Calculations on SiC₂N₂O₆F₆ (P3̄m1) with hybrid DFT (HSE06) yield a theoretical E_gap of 4.71 eV.
Calculations on CuAu₂TaTeSe₃ (Cm) with DFT (r2SCAN) yield a net magnetic moment μ of 0.00 Bohr magnetons per atom.
Calculations on Ca₂(O₂)F₂ (C2/m) with BSE on r2SCAN yield an oxygen K-edge XANES linear dichroic signal of 15.23 Mb and a BSE core-exciton binding energy of the first O K-edge peak of 5.1 eV.
Calculations on Na₅(CN₂)₂(N₃) (I4/mmm) with DFT (r2SCAN) yield a net magnetic moment μ of 0.00 Bohr magnetons per atom.
With DFT (r2SCAN), we obtain for Sc6CrS8 (I4/mmm) (remark: the magnetic order is undecided) a net magnetic moment μ of 0.26 Bohr magnetons per atom.
With r2SCAN, Reuss's bound at 300 K, we obtain for ordered LuI₀.₅Br₂.₅ (F222) a r2SCAN Reuss-averaged bulk modulus at room temperature of 6.7 GPa.
With r2SCANh, of the electrons alone, at long wavelengths, we obtain for Zn₃Te₂S (Cmc2₁) a double refraction of 0.036 and a refractive index n of 2.582.
With DFT (r2SCAN), we obtain for L12 FeNi₃ a proportion of the positive part of the thermal expansion coefficient α at room temperature cancelled by phonons with Grüneisen parameter γ < 0, from the r2SCAN functional of 0.00 %, a mean linear thermal expansion coefficient at room temperature within the full quasi-harmonic approximation (r2SCAN) of 10.9 ×10⁻⁶ K⁻¹ and an Eα² at room temperature (Young's modulus E, mean linear CTE α from r2SCAN) of 28.6 J/(m³ K²).
Calculations on magnesium vanadium oxide (Mg₄VO₅) (C2/m) with r2SCAN+U yield a V/N of 9.5 A^3/atom.
With r2SCAN+rVV10, we obtain for lithium copper indium sulfide (LiCu₂InS₄) (I4̄) a spectral width of the transparent region above the lowest plasmon frequency of 0.00 eV, a width of the photon-energy range with indefinite permittivity of 0.00 eV, a metric chroma (C*) of 13, a lightness in CIE L*a*b* colour space of 33, an a* (+ red, − green) of 6 and a b* of -12.
Calculations on ScGe₂SbTe₆ (R3) (temperature: 300) with Boltzmann equation in PET-MAD, on a structure that the potential relaxed and DFT didn't yield a direction-averaged lattice thermal conductivity at room temperature from the phonon BTE with a machine-learning interatomic potential of 3.18 W m⁻¹ K⁻¹, a κL along the highest-κL direction (BTE, MLIP, 300 K) of 4.44 W m⁻¹ K⁻¹, a MLIP-BTE phonon thermal conductivity at room temperature, minimised over all directions of 0.66 W m⁻¹ K⁻¹, a lattice thermal conductivity anisotropy ratio κ_max/κ_min at room temperature (BTE, machine-learned potential) of 6.77, a directionally averaged lattice thermal conductivity κL of the isotopically pure crystal at room temperature from the phonon BTE with an ML potential of 3.23 W m⁻¹ K⁻¹ and a mean frequency-normalised phonon linewidth at room temperature from MLIP-based Boltzmann transport of 1.30 %.
With Boltzmann equation in r2SCAN, we obtain for vanadium tungsten oxide (VW₆O₁₂) (R3̄) (remark: without scattering by spins) a κL anisotropy (max/min) at room temperature from the r²SCAN phonon BTE of 1.75, a lowest directional κL at room temperature (r2SCAN, phonon BTE) of 9.84 W m⁻¹ K⁻¹, an average κL at room temperature (BTE, r2SCAN) of 12.30 W m⁻¹ K⁻¹ and an average lattice thermal conductivity at room temperature for a grain size of 50 nm (r2SCAN) of 3.2 W m⁻¹ K⁻¹.
Calculations on AlCrO₂(OH)₂ (Pm) with r2SCAN+U yield a K0 of 181 GPa.
Calculations on barium platinum germanide (BaPt₃Ge₂) (P6/mmm) with DFT (r2SCAN) yield a signed distance to the hull of all other phases (positive above) of 101 meV atom⁻¹ and a density of states at the Fermi level of 0.51 per eV per atom.
Calculations on Si₃P₃H (Pnma) with DFT (r2SCAN) yield a calculated density of 2.00 g/cm³, a signed distance to the hull of all other phases (positive above) of 35 meV atom⁻¹ and a cohesive energy per atom of 3.91 eV/atom.
With DFT (r2SCAN), we obtain for Sc4ZrC2N3 (R-3m) a G of 144 GPa and a tensile modulus of 348 GPa.
Calculations on SrCuPF (P4/nmm) with r2SCAN+rVV10 yield a G of 47 GPa and a tensile modulus of 119 GPa.
With DFT (r2SCAN), we obtain for lanthanum yttrium technetium oxide (LaYTc₂O₁₀) (P4̄m2) an E_form of -2.27 eV/atom.
With an optimally tuned hybrid with spin-orbit coupling, we obtain for InAl2F7 (Pmc21) a theoretical E_gap of 4.24 eV.
Calculations on GaAlP2 (Cm) with DFT (r2SCAN) yield a V/N of 21.4 A^3/atom.
With phonons at Γ and the response to a field (r2SCAN+rVV10), we obtain for ordered In₀.₂₅Ga₀.₂₅Al₀.₅Sb (I4̄) (temperature: 900, bands: hse06, carriers: electrons, doping: 19) an AMSET input static dielectric constant ε0 of 13.7 and an effective polar-mode energy Epo of 27 meV.
Calculations on beryllium tin phosphide (BeSnP₂) (P4̄m2) (temperature: 300) with Boltzmann equation in PET-MAD, on a structure that the potential relaxed and DFT didn't yield a direction-averaged lattice thermal conductivity at room temperature from the phonon BTE with a machine-learning interatomic potential of 44.04 W m⁻¹ K⁻¹, a κL along the highest-κL direction (BTE, MLIP, 300 K) of 51.08 W m⁻¹ K⁻¹, a MLIP-BTE phonon thermal conductivity at room temperature, minimised over all directions of 29.96 W m⁻¹ K⁻¹, a lattice thermal conductivity anisotropy ratio κ_max/κ_min at room temperature (BTE, machine-learned potential) of 1.71, a directionally averaged lattice thermal conductivity κL of the isotopically pure crystal at room temperature from the phonon BTE with an ML potential of 51.34 W m⁻¹ K⁻¹ and a mean frequency-normalised phonon linewidth at room temperature from MLIP-based Boltzmann transport of 0.43 %.
Calculations on Ra₆Pt₂TlBi intermetallic (Amm2) with r2SCAN+rVV10 yield a V/N of 43.8 A^3/atom.
Calculations on LuMoO4 (C2/c) with r2SCAN+U yield an E_form of -2.88 eV/atom.
With DFT (r2SCAN), we obtain for cesium indium hafnium oxide (CsInHf₇O₁₆) (P1) a calculated density of 7.64 g/cm³, a signed distance to the hull of all other phases (positive above) of 45 meV atom⁻¹ and a cohesive energy per atom of 7.15 eV/atom.
With DFT (r2SCAN), we obtain for the (101̄0) surface of potassium palladium carbide (K₂PdC₂) (P3̄m1) a valence band maximum below the vacuum level of 2.28 eV.
Calculations on SrMg2Ga2N4 (P4/m) with DFT (r2SCAN) yield a V/N of 12.8 A^3/atom.
Calculations on SbS (P3̄m1) with rev-vdW-DF2 yield a calculated density of 5.00 g/cm³, a signed distance to the hull of all other phases (positive above) of 51 meV atom⁻¹ and a density of states at the Fermi level of 0.07 per eV per atom.
With DFT (r2SCAN), we obtain for the (010) surface of GeSiB2As4O13 (P1) (remark: may be polar) a surface energy per unit area of 0.45 J/m².
With DFT (r2SCAN), we obtain for K₂NaTlZn₆O₈ (P2₁) a κ_lat along the a axis at room temperature from the phonon Boltzmann equation in r2SCAN of 0.85 W m⁻¹ K⁻¹, a component of the lattice thermal conductivity tensor along b at room temperature (DFT-r2SCAN, BTE) of 1.01 W m⁻¹ K⁻¹, a lattice thermal conductivity along the c axis at room temperature (BTE, r2SCAN) of 1.37 W m⁻¹ K⁻¹, a mean free path above which phonons carry half of the heat at room temperature (Boltzmann transport, r²SCAN) of 5.6 nm, a κL (avg., isotopically pure, 300 K, r2SCAN-BTE) of 1.07 W m⁻¹ K⁻¹ and a four-phonon scattering fraction for heat-carrying modes at room temperature from the Boltzmann transport equation with r2SCAN of 13.0 %.
Calculations on the (112̄1) surface of iridium boride (IrB) (P6̄m2) with DFT (r2SCAN) yield an E_vac − EF of 5.00 eV.
With Boltzmann transport with scattering in proportion to the density of states (r2SCAN's bands fitted to HSE06's, with spin-orbit coupling), we obtain for OsGa₂ intermetallic (I4/mmm) a S (undoped, T = 600 K, τ⁻¹ ∝ DOS) of 430 uV/K, an n-type Seebeck coefficient S (n = 10²⁰ cm⁻³, T = 600 K, scattering rate ∝ DOS) of -180 uV/K and a S (p = 10²⁰ cm⁻³, T = 600 K, τ⁻¹ ∝ DOS) of 80 uV/K.